Calculated properties

1. K2Cu2HgBr6 (C2/m): r2SCAN+rVV10 shifted to the HSE06 gap calculated E_onset − E_g 0.26 eV, direct-transition absorption onset at α = 10 × 10⁴ cm⁻¹ 2.07 eV, α_direct at λ = 589 nm 11 per μm, ideal solar cell efficiency for a 0.5 μm thick absorber with direct absorption only 25.1 %
2. CsTbTe2 (P63/mmc): r2SCAN+rVV10 shifted to the HSE06 gap (remark: 4f levels left out) calculated E_onset − E_g 0.85 eV, direct-transition absorption onset at α = 10 × 10⁴ cm⁻¹ 2.89 eV, α_direct at λ = 589 nm 0.00 per μm, ideal solar cell efficiency for a 0.5 μm thick absorber with direct absorption only 4.9 %
3. ordered Zr0.5Ti0.5IrSb (Pm): r2SCAN shifted to the HSE06 gap calculated E_onset − E_g 0.62 eV, direct-transition absorption onset at α = 10 × 10⁴ cm⁻¹ 2.68 eV, α_direct at λ = 589 nm 0.021 per μm, ideal solar cell efficiency for a 0.5 μm thick absorber with direct absorption only 11.1 %
4. K2PbSnBr6 (R3): r2SCAN+rVV10 shifted to the HSE06 gap calculated E_onset − E_g 0.02 eV, direct-transition absorption onset at α = 10 × 10⁴ cm⁻¹ 3.13 eV, α_direct at λ = 589 nm 0.00 per μm, ideal solar cell efficiency for a 0.5 μm thick absorber with direct absorption only 9.6 %